Relaxed structures from a DFT study of interstitial Cu at the Te core of the Frank partial of interstitial type in CdTe (F-43m)

They can include metastable forms and reference structures, such as a clean host or a free molecule. Learned potentials proposed many of the starting structures, and made any amorphous part.

The host after the guest has left (312 Cd and 312 Te atoms), relaxed in r2SCAN:
624
Lattice="24.1519 -24.6526 0.0031 23.9229 24.6526 -0.1369 0 0 18.5481" pbc="T T T"
Te 22.647 -0.448 -0.052
Cd 41.617 2.287 -0.064
Te 33.556 3.325 -0.064
Cd 35.853 5.081 -0.063
Te 19.891 7.148 -0.057
Te 28.066 7.096 -0.08
Cd 22.614 8.018 -0.069
Cd 30.738 8.123 -0.101
Cd 38.485 9.329 -0.134
Te 22.686 10.869 -0.086
Te 30.78 11.002 -0.109
Cd 25.379 11.794 -0.098
Cd 17.413 12.181 -0.067
Cd 33.302 12.369 -0.122
Cd 28.076 15.623 -0.119
Te 28.061 18.46 -0.127
Cd 27.909 -18.423 -0.016
Te 27.931 -15.609 -0.023
Cd 30.641 -14.807 0.001
Cd 22.64 -14.655 -0.02
Te 14.68 -12.477 0.011
Te 30.644 -11.984 -0.025
Te 22.643 -11.821 -0.023
Cd 33.414 -11.384 -0.04
Cd 25.316 -10.855 -0.027
Te 9.518 -9.433 0.022
Te 33.365 -8.526 -0.035
Te 25.351 -8.014 -0.031
Cd 36.139 -7.967 -0.017
Cd 19.943 -7.151 -0.025
Cd 28.061 -7.126 -0.032
Cd 6.749 -5.126 0.016
Te 36.082 -5.087 0.025
Te 19.968 -4.289 -0.033
Te 28.116 -4.274 -0.03
Cd 30.858 -3.442 -0.024
Cd 22.65 -3.306 -0.036
Te 30.874 -0.552 0.007
Cd 17.082 0.377 -0.03
Cd 33.597 0.353 -0.011
Cd 25.368 0.46 -0.032
Te 25.338 3.314 -0.049
Te 17.06 3.356 0.01
Cd 28.059 4.237 -0.05
Cd 19.786 4.271 -0.034
Te 11.867 8.505 0.004
Cd 14.698 8.756 -0.013
Te 14.637 11.626 -0.039
Cd 12.017 -7.999 0.063
Te 12.129 -5.146 0.141
Cd 11.824 5.751 0.386
Cd 37.703 2.004 1.052
Te 7.86 1.574 1.946
Cd 40.477 -1.37 2.036
Te 43.095 -2.345 2.13
Te 10.784 -1.473 2.112
Te 40.227 -5.816 2.193
Cd 42.975 -5.152 2.182
Te 16.041 -4.675 2.203
Cd 7.888 -1.208 2.185
Te 40.291 1.413 2.232
Cd 5.186 2.426 2.2
Cd 45.496 2.398 2.171
Te 37.389 4.533 2.233
Cd 39.943 5.796 2.159
Te 23.993 7.089 2.249
Te 32.119 7.196 2.217
Cd 26.695 8.029 2.239
Cd 34.567 8.712 2.166
Te 26.747 10.88 2.221
Te 34.697 11.563 2.191
Cd 21.384 11.871 2.235
Cd 29.411 11.912 2.209
Te 21.413 14.707 2.212
Te 29.469 14.77 2.2
Cd 24.103 15.605 2.204
Cd 16.078 16.019 2.226
Cd 32.046 16.008 2.203
Te 24.101 18.437 2.183
Cd 26.751 19.422 2.194
Cd 24.109 23.239 2.167
Te 24.21 -23.244 2.339
Te 21.379 -19.437 2.308
Te 29.199 -19.416 2.287
Cd 24.004 -18.421 2.307
Te 16.003 -16.037 2.314
Te 31.939 -15.821 2.302
Te 23.966 -15.595 2.302
Cd 18.603 -14.878 2.301
Cd 26.63 -14.643 2.301
Te 34.691 -12.403 2.304
Te 18.651 -12.042 2.297
Te 26.642 -11.812 2.294
Cd 13.284 -11.693 2.33
Cd 29.352 -10.963 2.292
Cd 21.271 -10.919 2.292
Te 37.423 -9.071 2.297
Te 21.317 -8.071 2.289
Te 29.376 -8.123 2.289
Cd 15.965 -7.536 2.268
Cd 32.127 -7.382 2.279
Cd 23.992 -7.08 2.287
Te 8.212 -5.797 2.338
Te 32.151 -4.511 2.296
Te 24.038 -4.23 2.279
Cd 18.593 -3.373 2.299
Cd 26.75 -3.323 2.288
Te 2.827 -2.396 2.334
Te 34.906 -0.884 2.347
Cd 13.745 -0.533 2.268
Te 18.57 -0.485 2.272
Te 26.773 -0.467 2.286
Cd 29.498 0.432 2.322
Cd 21.27 0.489 2.267
Te 21.208 3.348 2.28
Te 29.459 3.3 2.27
Te 12.924 4.054 2.273
Cd 23.942 4.237 2.273
Cd 32.153 4.289 2.25
Cd 15.678 4.596 2.261
Cd 7.742 6.008 2.328
Te 15.868 7.513 2.282
Cd 18.613 8.228 2.263
Te 18.656 11.084 2.251
Cd 13.34 12.715 2.283
Te 13.417 -8.845 2.356
Cd 34.931 -3.827 2.359
Cd 10.556 9.416 2.362
Cd 10.719 -4.399 2.497
Te 11.438 0.652 3.874
Cd 37.07 0.032 4.017
Te 39.035 -2.051 4.363
Cd 9.006 2.222 4.408
Cd 38.906 -4.84 4.512
Cd 44.366 -1.415 4.458
Te 44.241 1.393 4.471
Te 41.37 5.095 4.487
Te 35.966 7.936 4.482
Cd 30.741 8.121 4.536
Cd 38.488 9.309 4.497
Te 30.778 10.998 4.527
Cd 25.392 11.81 4.54
Cd 33.304 12.353 4.511
Te 25.435 14.654 4.522
Te 17.366 14.986 4.545
Cd 20.109 15.697 4.529
Cd 28.096 15.653 4.518
Te 20.114 18.518 4.499
Te 28.101 18.495 4.506
Cd 22.794 19.411 4.5
Te 22.84 22.239 4.473
Cd 25.549 -22.244 4.615
Te 25.299 -19.419 4.614
Cd 20.061 -18.508 4.626
Cd 27.936 -18.451 4.618
Te 19.997 -15.694 4.622
Te 27.935 -15.63 4.612
Cd 30.641 -14.819 4.607
Cd 22.631 -14.648 4.616
Te 14.691 -12.498 4.633
Te 30.639 -11.993 4.607
Te 22.634 -11.815 4.616
Cd 33.396 -11.341 4.611
Cd 17.253 -11.219 4.614
Cd 25.308 -10.85 4.609
Te 33.359 -8.496 4.608
Te 17.345 -8.369 4.6
Te 25.348 -8.01 4.608
Cd 36.14 -7.964 4.622
Cd 19.942 -7.172 4.61
Cd 28.058 -7.122 4.606
Cd 6.779 -5.043 4.644
Te 19.993 -4.308 4.595
Te 28.113 -4.27 4.61
Cd 14.758 -4.052 4.615
Cd 30.857 -3.443 4.616
Cd 22.67 -3.301 4.6
Te 6.827 -2.206 4.59
Cd 4.125 -1.374 4.626
Te 30.873 -0.552 4.647
Te 22.671 -0.445 4.586
Cd 33.597 0.351 4.628
Cd 25.387 0.463 4.605
Cd 17.364 0.572 4.638
Te 4.056 1.446 4.597
Cd 41.592 2.293 4.57
Te 25.35 3.316 4.59
Te 33.553 3.322 4.574
Te 17.04 3.435 4.59
Cd 28.068 4.24 4.589
Cd 19.786 4.295 4.591
Te 9.13 5.017 4.562
Cd 35.851 5.075 4.573
Cd 11.997 5.36 4.596
Te 28.068 7.098 4.559
Te 19.908 7.166 4.58
Cd 22.63 8.029 4.57
Te 11.854 8.229 4.601
Cd 14.642 8.711 4.596
Te 22.7 10.88 4.552
Te 14.601 11.582 4.598
Cd 17.376 12.151 4.567
Te 9.512 -9.451 4.655
Cd 12.018 -8.05 4.671
Te 36.082 -5.083 4.663
Te 14.962 -1.163 4.668
Te 12.13 -5.194 4.773
Cd 37.697 2.003 5.696
Cd 12.593 -0.791 6.127
Cd 40.472 -1.37 6.68
Te 40.222 -5.823 6.83
Cd 42.97 -5.156 6.821
Te 43.088 -2.349 6.774
Cd 45.507 2.397 6.765
Cd 39.941 5.8 6.801
Cd 7.776 5.974 6.836
Cd 34.567 8.699 6.805
Te 34.693 11.549 6.827
Cd 29.405 11.898 6.847
Te 21.408 14.697 6.846
Te 29.454 14.753 6.839
Cd 24.098 15.6 6.838
Cd 32.029 15.978 6.836
Te 24.103 18.433 6.816
Cd 26.754 19.42 6.818
Cd 24.123 23.231 6.776
Te 24.22 -23.251 6.89
Te 21.381 -19.439 6.939
Cd 24.006 -18.424 6.923
Te 31.952 -15.85 6.894
Te 23.962 -15.597 6.93
Cd 18.597 -14.874 6.939
Cd 26.625 -14.643 6.92
Te 34.691 -12.433 6.908
Te 18.641 -12.038 6.941
Te 26.638 -11.812 6.926
Cd 29.348 -10.963 6.919
Cd 21.263 -10.918 6.936
Te 37.418 -9.082 6.934
Te 21.311 -8.069 6.934
Te 29.373 -8.124 6.925
Cd 32.124 -7.381 6.934
Cd 23.986 -7.079 6.926
Te 32.149 -4.51 6.938
Te 24.035 -4.228 6.925
Cd 18.631 -3.381 6.914
Cd 26.747 -3.322 6.93
Te 2.843 -2.397 6.922
Cd 8.12 -1.293 6.905
Te 18.651 -0.496 6.937
Te 26.769 -0.466 6.935
Cd 21.33 0.493 6.926
Te 40.287 1.412 6.874
Cd 5.345 2.389 6.937
Te 21.215 3.35 6.901
Te 29.457 3.297 6.912
Te 12.89 3.925 6.862
Cd 23.946 4.24 6.907
Cd 32.152 4.284 6.89
Cd 15.639 4.534 6.907
Te 37.388 4.534 6.872
Te 5.081 5.203 6.915
Te 23.991 7.09 6.893
Te 32.117 7.19 6.855
Te 15.845 7.463 6.9
Cd 26.694 8.025 6.879
Cd 18.588 8.202 6.894
Cd 10.571 9.383 6.863
Te 26.741 10.875 6.861
Te 18.642 11.062 6.882
Cd 21.37 11.859 6.867
Cd 13.336 12.704 6.919
Cd 16.073 16.012 6.862
Te 15.997 -16.034 6.958
Cd 13.291 -11.734 6.951
Te 13.429 -8.893 6.963
Cd 15.986 -7.606 6.961
Te 8.177 -5.846 6.964
Te 16.112 -4.754 6.966
Cd 34.93 -3.828 6.999
Te 34.906 -0.885 6.987
Cd 29.495 0.43 6.962
Te 8.037 1.519 6.969
Cd 10.701 -4.517 7.134
Te 10.699 -1.8 7.788
Cd 37.065 0.036 8.662
Te 14.599 -0.901 8.767
Cd 11.865 5.59 8.838
Te 39.024 -2.057 9.001
Cd 38.901 -4.847 9.15
Cd 44.384 -1.414 9.086
Te 44.267 1.396 9.083
Te 41.374 5.096 9.123
Te 35.966 7.933 9.124
Cd 38.483 9.316 9.143
Te 20.121 18.519 9.135
Te 28.07 18.469 9.142
Cd 22.802 19.416 9.133
Te 22.862 22.245 9.097
Cd 25.432 -22.23 9.208
Te 25.291 -19.405 9.24
Cd 27.934 -18.444 9.215
Te 27.936 -15.626 9.23
Cd 30.644 -14.823 9.186
Cd 22.631 -14.654 9.248
Te 30.642 -11.998 9.227
Cd 33.412 -11.393 9.241
Cd 25.307 -10.853 9.243
Te 33.361 -8.535 9.243
Te 25.344 -8.012 9.245
Cd 28.054 -7.125 9.243
Te 28.112 -4.273 9.249
Cd 14.66 -3.735 9.187
Cd 22.662 -3.308 9.249
Te 6.722 -2.272 9.2
Cd 17.111 0.376 9.204
Te 3.913 1.42 9.169
Cd 41.617 2.295 9.195
Te 17.05 3.338 9.176
Te 25.338 3.313 9.232
Te 33.554 3.32 9.214
Cd 28.059 4.234 9.229
Cd 19.782 4.26 9.212
Cd 35.853 5.071 9.215
Te 9.074 5.185 9.223
Te 19.879 7.137 9.215
Te 28.063 7.091 9.199
Cd 22.604 8.013 9.208
Cd 30.737 8.111 9.176
Te 11.87 8.374 9.191
Cd 14.686 8.718 9.197
Te 22.679 10.864 9.189
Te 30.773 10.987 9.165
Te 14.62 11.589 9.234
Cd 25.373 11.793 9.178
Cd 17.394 12.159 9.198
Cd 33.3 12.337 9.15
Te 25.415 14.636 9.16
Te 17.372 14.99 9.181
Cd 28.076 15.631 9.157
Cd 20.116 15.7 9.164
Cd 20.064 -18.505 9.257
Te 19.994 -15.69 9.26
Te 14.675 -12.491 9.287
Te 22.633 -11.82 9.253
Cd 17.252 -11.248 9.276
Te 9.506 -9.474 9.287
Te 17.364 -8.401 9.286
Cd 12.059 -8.175 9.317
Cd 36.135 -7.974 9.257
Cd 19.944 -7.158 9.257
Cd 6.751 -5.088 9.279
Te 36.077 -5.093 9.3
Te 19.982 -4.297 9.256
Cd 30.855 -3.442 9.256
Cd 4.058 -1.397 9.267
Te 30.873 -0.552 9.287
Te 22.666 -0.451 9.262
Cd 33.596 0.35 9.267
Cd 25.383 0.46 9.259
Te 12.245 -5.348 9.351
Cd 9.203 2.423 9.416
Cd 37.71 2.001 10.341
Te 11.818 1.979 10.974
Cd 13.478 -0.527 11.235
Cd 40.476 -1.371 11.305
Te 43.093 -2.349 11.398
Cd 45.487 2.396 11.403
Te 12.975 4.491 11.36
Cd 39.942 5.803 11.436
Cd 34.567 8.7 11.446
Cd 24.107 23.235 11.424
Te 24.199 -23.247 11.53
Te 29.189 -19.411 11.548
Te 31.925 -15.754 11.537
Cd 26.631 -14.645 11.547
Cd 29.352 -10.969 11.544
Te 40.223 -5.826 11.466
Cd 42.972 -5.157 11.454
Te 16.014 -4.648 11.519
Cd 7.995 -1.358 11.517
Te 18.51 -0.497 11.549
Te 7.664 1.427 11.516
Te 40.306 1.413 11.497
Cd 5.035 2.432 11.524
Te 21.177 3.334 11.547
Te 29.456 3.295 11.549
Cd 23.919 4.223 11.547
Cd 32.151 4.282 11.529
Cd 15.918 4.516 11.504
Te 37.391 4.533 11.513
Cd 7.708 6.106 11.516
Te 23.975 7.076 11.526
Te 32.118 7.188 11.495
Te 15.808 7.443 11.543
Cd 26.681 8.016 11.515
Cd 18.576 8.188 11.531
Te 26.735 10.867 11.496
Te 18.626 11.045 11.521
Te 34.694 11.549 11.47
Cd 21.357 11.846 11.507
Cd 29.401 11.894 11.483
Te 21.397 14.685 11.486
Te 29.458 14.75 11.471
Cd 24.087 15.592 11.478
Cd 16.072 16.008 11.498
Cd 32.035 15.983 11.467
Te 24.092 18.426 11.455
Cd 26.745 19.41 11.459
Te 21.38 -19.438 11.572
Cd 24.006 -18.422 11.559
Te 15.996 -16.03 11.601
Te 23.967 -15.595 11.563
Cd 18.6 -14.879 11.586
Te 34.7 -12.469 11.555
Te 18.646 -12.044 11.6
Te 26.642 -11.815 11.557
Cd 13.292 -11.733 11.623
Cd 21.266 -10.919 11.574
Te 37.418 -9.089 11.57
Te 21.312 -8.071 11.577
Te 29.376 -8.128 11.556
Cd 15.947 -7.506 11.564
Cd 32.128 -7.389 11.557
Cd 23.988 -7.085 11.568
Te 8.202 -5.837 11.586
Cd 10.783 -4.582 11.627
Te 32.15 -4.516 11.572
Te 24.035 -4.235 11.569
Cd 34.93 -3.829 11.634
Cd 18.577 -3.381 11.568
Cd 26.747 -3.329 11.57
Te 2.821 -2.405 11.584
Te 34.908 -0.887 11.626
Te 26.772 -0.473 11.578
Cd 29.496 0.429 11.603
Cd 21.217 0.473 11.553
Cd 10.572 9.332 11.556
Cd 13.337 12.698 11.552
Te 13.434 -8.891 11.661
Te 10.81 -1.733 11.703
Cd 37.069 0.03 13.301
Te 39.039 -2.052 13.637
Cd 44.363 -1.411 13.722
Te 44.256 1.398 13.725
Te 22.837 22.24 13.734
Cd 38.908 -4.841 13.784
Cd 14.655 -3.803 13.849
Te 14.527 -0.956 13.795
Cd 41.606 2.294 13.835
Te 41.373 5.096 13.759
Te 28.06 7.089 13.832
Te 35.969 7.939 13.765
Cd 22.598 8.007 13.843
Cd 30.734 8.114 13.811
Cd 38.488 9.32 13.791
Te 22.679 10.859 13.824
Te 30.774 10.991 13.801
Cd 25.373 11.791 13.813
Cd 17.366 12.135 13.839
Cd 33.299 12.35 13.786
Te 25.418 14.635 13.795
Te 17.358 14.97 13.817
Cd 28.08 15.626 13.789
Cd 20.1 15.69 13.801
Te 20.111 18.511 13.772
Te 28.082 18.465 13.773
Cd 22.792 19.409 13.77
Cd 25.378 -22.233 13.871
Te 25.278 -19.406 13.883
Cd 20.065 -18.512 13.894
Cd 27.917 -18.433 13.874
Te 20.007 -15.698 13.897
Te 27.923 -15.616 13.873
Cd 30.619 -14.787 13.858
Cd 22.641 -14.652 13.885
Te 14.686 -12.485 13.947
Te 30.643 -11.968 13.869
Te 22.642 -11.819 13.889
Cd 33.417 -11.376 13.865
Cd 17.241 -11.188 13.905
Cd 25.317 -10.857 13.88
Te 9.507 -9.457 13.925
Te 33.366 -8.522 13.874
Te 17.321 -8.336 13.902
Te 25.353 -8.017 13.882
Cd 36.141 -7.967 13.893
Cd 19.929 -7.162 13.892
Cd 28.064 -7.132 13.879
Cd 6.773 -5.11 13.91
Te 36.084 -5.087 13.935
Te 19.962 -4.3 13.886
Te 28.116 -4.279 13.886
Cd 30.858 -3.447 13.89
Cd 22.643 -3.309 13.881
Te 6.765 -2.287 13.875
Cd 4.094 -1.393 13.893
Te 30.874 -0.556 13.925
Te 22.633 -0.452 13.867
Cd 17.092 0.392 13.878
Cd 33.596 0.352 13.904
Cd 25.356 0.454 13.883
Te 3.856 1.422 13.86
Cd 8.804 2.309 13.885
Te 25.331 3.308 13.864
Te 33.557 3.322 13.852
Te 17.006 3.35 13.889
Cd 28.053 4.231 13.862
Cd 19.768 4.255 13.872
Te 8.898 5.124 13.862
Cd 35.856 5.077 13.854
Cd 11.698 5.336 13.878
Te 19.868 7.133 13.854
Te 11.828 8.214 13.867
Cd 14.624 8.687 13.867
Te 14.59 11.554 13.87
Cd 12.02 -8.063 13.959
Te 12.13 -5.22 14.022
Te 11.598 1.884 14.066
Cd 11.536 -0.972 14.281
Cd 37.713 1.999 14.977
Cd 40.481 -1.369 15.95
Te 43.099 -2.343 16.047
Cd 24.096 23.234 16.048
Te 40.227 -5.819 16.102
Cd 42.975 -5.151 16.093
Te 40.309 1.414 16.144
Cd 45.461 2.395 16.054
Te 37.395 4.532 16.149
Cd 39.948 5.797 16.077
Te 32.119 7.196 16.13
Cd 26.684 8.018 16.149
Cd 34.565 8.718 16.081
Te 26.737 10.869 16.131
Te 34.695 11.571 16.108
Cd 21.368 11.855 16.142
Cd 29.402 11.896 16.12
Te 21.402 14.693 16.119
Te 29.455 14.751 16.111
Cd 24.092 15.597 16.111
Cd 16.077 16.016 16.134
Cd 32.034 15.975 16.11
Te 24.096 18.43 16.089
Cd 26.752 19.404 16.09
Te 24.171 -23.249 16.198
Te 21.374 -19.439 16.214
Te 29.183 -19.387 16.209
Cd 23.996 -18.418 16.201
Te 16.007 -16.036 16.239
Te 31.918 -15.728 16.191
Te 23.969 -15.593 16.206
Cd 18.606 -14.874 16.211
Cd 26.633 -14.641 16.201
Te 34.701 -12.441 16.182
Te 18.651 -12.038 16.209
Te 26.646 -11.812 16.2
Cd 29.357 -10.969 16.2
Cd 21.272 -10.918 16.209
Te 37.423 -9.078 16.205
Te 21.314 -8.069 16.205
Te 29.379 -8.128 16.2
Cd 15.939 -7.477 16.225
Cd 32.132 -7.39 16.196
Cd 23.99 -7.083 16.198
Te 8.183 -5.845 16.244
Te 15.991 -4.62 16.215
Te 32.152 -4.518 16.208
Te 24.031 -4.233 16.196
Cd 18.567 -3.375 16.198
Cd 26.744 -3.327 16.201
Te 2.809 -2.412 16.19
Cd 8.035 -1.384 16.212
Te 18.533 -0.493 16.186
Te 26.763 -0.47 16.201
Cd 29.489 0.43 16.234
Cd 21.233 0.474 16.18
Te 7.595 1.409 16.196
Cd 5.001 2.463 16.203
Te 21.187 3.336 16.187
Te 29.455 3.298 16.182
Cd 23.925 4.227 16.18
Cd 32.15 4.288 16.163
Cd 7.706 6.134 16.2
Te 23.979 7.079 16.159
Te 15.824 7.48 16.195
Cd 18.592 8.206 16.177
Cd 10.561 9.363 16.159
Te 18.637 11.062 16.159
Cd 13.342 12.71 16.193
Cd 13.279 -11.673 16.252
Te 13.405 -8.824 16.292
Cd 10.684 -4.444 16.338
Cd 34.931 -3.831 16.27
Te 34.906 -0.888 16.259
Cd 15.882 4.55 16.26
Te 12.953 4.638 16.443
Te 10.736 -1.659 16.797
Te 11.966 2.08 16.971
Cd 37.067 0.031 17.928
Cd 9.287 2.501 18.123
Te 14.514 -0.78 18.233
Te 39.033 -2.053 18.273
Cd 38.906 -4.843 18.422
Cd 44.386 -1.412 18.368
Te 44.27 1.398 18.394
Te 41.379 5.088 18.399
Te 35.968 7.943 18.395
Te 25.416 14.636 18.432
Cd 20.127 15.712 18.439
Te 20.127 18.531 18.409
Cd 22.808 19.423 18.409
Te 22.865 22.252 18.386
Cd 25.351 -22.221 18.535
Te 25.271 -19.396 18.526
Cd 20.066 -18.507 18.537
Te 20.003 -15.693 18.531
Cd 17.253 -11.222 18.527
Te 17.354 -8.372 18.508
Cd 14.614 -3.618 18.505
Te 6.653 -2.313 18.498
Cd 4.001 -1.394 18.527
Te 3.818 1.418 18.517
Te 9.058 5.245 18.503
Te 17.383 15.011 18.455
